* 4H-SiC (P6₃mc, #186), Cᵢ–Mg_Si, at the k site of Si, total magnetic moment 1 μ_B for q = -1 and 0 μ_B for q = -2: DD-r2SCAN offset ΔQ of the potential energy curve minima for charge states -1 and -2 0.86 amu^½ Å, ΔR_max between charge states -1 and -2 0.08 Å